Q: What does DFT (r2SCAN) give for the (100) surface of VPt4 (space group Cmmm)?
A: The surface energy γ is 1.78 J/m^2.

Q: What does r2SCAN+rVV10 give for the (011) PON9 surface (space group P2_1/c, #14)?
A: The surface energy γ is 0.14 J/m^2.

Q: What does DFT (r2SCAN) give for the (110) Fe3GaAl2 surface (space group P4/mmm, #123)?
A: The work function Φ is 4.52 eV.

Q: What does r2SCAN+DMFT at 600 K with a fixed double counting, paramagnetic give for Fe5Si2B (space group I4/mcm)?
A: The PM-state E_gap (DMFT) is 0.0 eV.

Task: estimate the DFT (r2SCAN) result for the (11-20) Mn2Fe7 surface (space group P-3m1, #164).
Answer: surface energy γ 2.18 J/m^2

Q: What does AFQMC on cohesion (against r2SCAN+rVV10) give for SrH2Cl4 (space group Fddd, #70)?
A: The cohesive energy correction ΔE_coh from AFQMC is -0.08 eV atom⁻¹.

Q: What does DFT (r2SCAN) give for MnV2O4 (space group Fd-3m)?
A: The modulus of rigidity is 47 GPa and the Young's modulus is 129 GPa.

Q: What does DFT (r2SCAN) give for the (100) SrCa3Hf4O12 surface (space group Pm, #6)?
A: The surface energy γ is 1.42 J/m^2.

Q: What does DFT (r2SCAN) give for Pr3OsSi (space group Fmmm, #69) (remark: 4f moments left out; the magnetic order is undecided)?
A: The net magnetization is 0.12 μB per atom.

Q: What does derived from the RPA on the volume (on r2SCAN's orbitals) give for CrB-type ScSi (space group Cmcm)?
A: The RPA mass density is 3.37 g/cm3.
When it is measured, the density is 3.363 g/cm³ (X-ray).

Task: estimate the r2SCAN+U result for CdCrO(AsO4) (space group C2/c, #15).
Answer: formation energy -1.75 eV atom⁻¹

Task: estimate the DFT (r2SCAN) result for YCr(BO3)2 (space group R-3, #148) (remark: not an altermagnet).
Answer: transport spin polarization for the optimal current direction 0.00 %, largest altermagnetic band splitting 0.00 eV and average altermagnetic spin splitting 0.000 eV

Q: What does DFT (r2SCAN) give for the (011) Hf3Mn2Ga6 surface (space group Pmmn, #59)?
A: The surface energy γ is 1.53 J/m^2.

Task: estimate the hybrid DFT (HSE06) result for ullmannite-type BiIrS.
Answer: calculated electronic band gap 1.47 eV

Q: What does DFT (r2SCAN) give for Ta4Cr3Os (space group Pmmm, #47) (spin polarisation off)?
A: The modulus of rigidity is 105 GPa and the Young's modulus is 277 GPa.

Q: What does DFT (r2SCAN) give for FeGaAl (space group Pmmm, #47)?
A: The D_calc is 5.46 g/cm3, the signed distance to the hull of all other phases (positive above) is 12 meV atom⁻¹, the E_coh per atom is 3.87 eV atom⁻¹ and the electronic density of states at the Fermi level N(E_F) is 0.09 per eV per atom.